pyrite-type ruthenium dioxide, Rh atom occupying a Ru lattice site (RhRu), on 1 of 8 sublattice sites by BLYP -> N(E) within ~0.4 eV of E_F 0.505 states/eV per atom
BaIrPtO6 (P312), neutral Ba interstitial (Ba(i)), 27-atom cell, chemical potentials of the pure elements by SevenNet-0 (machine-learned potential) -> defect formation enthalpy ΔH_f -3.43 eV
RuRhPt2Co2Al6 (I4mm) by LAK (remark: doubtful: it includes the strain energy of another functional's geometry) -> formation energy from the elements -0.81 eV/atom
Ba6IrPt2 (R-3), Cu atom occupying an Ir lattice site (CuIr), on 1 of 4 sublattice sites by DFT (r2SCAN) -> N(E) within ~0.4 eV of E_F 0.649 states/eV per atom
ZrCuGe (Pnma) by r2SCAN+SOC -> N(E) within ~0.4 eV of E_F 0.406 states/eV per atom
Ir2Pt (P-3m1), Pd atom occupying a Pt lattice site (PdPt), on 1 of 9 sublattice sites by hybrid DFT (HSE06) -> substitution energy E_sub 0.06 eV
Sb2O3 (Pccn), (001) surface, 5.4 Å film by HSE06@PBE -> E_vac − E_CBM 5.10 eV
NbWMo4 (Cmm2), (010) surface, 8.9 Å film by DFT (r2SCAN) -> calculated band gap 0.00 eV
Ti5RhCo4 (P4/mmm) by SevenNet-l3i5 (machine-learned potential) -> arithmetic mean of the Voigt and Reuss shear moduli 33.11 GPa, Young's modulus (Voigt–Reuss–Hill average) 93.33 GPa, C11 206.8 GPa, C12 152.6 GPa, C13 155.6 GPa, C33 204.2 GPa
TiNb (P4/mmm), (110) face, film thickness 7.2 Å by HSE12 (remark: doubtful: it includes the strain energy of another functional's geometry) -> surface energy σ 2.35 J m-2
TiRh5Ga4 (P4/mmm), (110) face, film thickness 4.2 Å by hybrid DFT (HSE06) (remark: doubtful: it includes the strain energy of another functional's geometry) -> surface energy σ 1.75 J m-2
ordered Cd0.6Zn0.4Se (Cm) by Stillinger-Weber (force field) -> V/N 25.6 Å³/atom
ScTiO (P4/nmm), neutral Sc vacancy, 24-atom cell by PBEsol+DMFT -> maximum long-time d-shell magnetic moment in the paramagnetic phase 0.207 Bohr magnetons, highest instantaneous on-site magnetic moment of the d electrons 1.654 Bohr magnetons
LaAuGa2 (C2/m) by PET-OMat-S (machine-learned potential) -> V/N 22.4 Å³/atom
ordered Ba0.5Sr1.5Zn (C2/m) by DFT (PBEsol) (remark: without LO-TO splitting) -> highest-frequency Γ mode without LO–TO splitting 158 cm⁻¹
Mg6ZnHgSe6Te2 (Cm) by PET-OMAD-S (machine-learned potential) -> formation energy from the elements -0.94 eV/atom
RhPt2Al3 (P4/mmm), (110) surface, 6.2 Å film by optB86b-vdW -> work function 5.05 eV
UPtIn (P-62m), (10-10) face, film thickness 18.9 Å by DFT (PBEsol) -> N(E) within ~0.2 eV of E_F 2.263 states/eV per atom, spin polarization near E_F 73.30 %, largest on-site spin moment 2.220 Bohr magnetons
WV2O6 (P4_2/mnm), Sn atom occupying a W lattice site (Sn(W)), on 1 of 4 sublattice sites by DFT (PBEsol) -> N(E) within ~0.4 eV of E_F 0.532 states/eV per atom, spin polarization near E_F 61.85 %, M_tot per cell 13.61 Bohr magnetons, largest on-site spin moment 1.301 Bohr magnetons
Ta2NbIn2Se6 (R32) by DFT (r2SCAN) -> N(E) within ~0.4 eV of E_F 0.322 states/eV per atom
CoCr2Se4 (C2/m), (001) face, film thickness 16.3 Å by HISS -> calculated band gap 0.00 eV
Y8Si5As (I-4), neutral As antisite on the Si site (AsSi) (site 1 of 2), 28-atom supercell by r2SCAN+rVV10 -> N(E) within ~0.4 eV of E_F 0.617 states/eV per atom
CaBi2O4 (C2/m), (001) surface, 12.2 Å film by SevenNet-0 (machine-learned potential) -> surface energy σ 0.19 J m-2
Cd2HgO3 (R-3m) by DFT (r2SCAN) -> a-axis length 3.420 Å, c lattice constant 26.83 Å